Calculated properties

1. interstitial O near the interface of amorphous SiO2 on amorphous InGaZnO4 (model 2), 1.1 Å into the amorphous InGaZnO4 from interface 2, bonded to 2 In + 1 Zn at charge +2, bonded to 2 In + 1 Zn at charge -2: r2SCAN (remark: one site in one model; the glass itself may hold the carrier; the defect moves or rebonds away from this site; not converged with the cell's size; the same calculation in HSE06 missed its lab check) transition level above valence band of amorphous InGaZnO4 (0/-2) 0.96 eV